1. MnCdZnO3 in P-3m1: DFT-r2SCAN (remark: not the ground state) net magnetic moment μ 0.83 μ_B/atom
2. Cu2MnZrO4 in Amm2: DFT-HSE06 net magnetic moment μ 0.00 μ_B/atom
3. Gd3AlC in Pm-3m, biaxially strained by -3.6% in the (001) plane: DFT (LDA) net magnetic moment μ 4.23 μ_B/atom
4. ordered SrPdMnSi1.5Ge0.5 in C2: DFT-HSE06 net magnetic moment μ 0.80 μ_B/atom